First-principles data

Compound, System, Theory, Remark, Absolute IR intensity A per cell (E-field perpendicular to the surface) [km/mol]
unpassivated Si(100) reconstructed into asymmetric dimers with p(2×2) periodicity, "band of the C-H stretch of CH2 bonded to C and N (the higher in wavenumber of 2 such; 2 modes per cell) at the reacting site after the step Hf(NEtMe)4 → Hf(NEtMe)3* + NEtMe*, 1.2 nm² per periodic cell", rev-vdW-DF2, not checked against measurements; the product may have lower forms, 2.3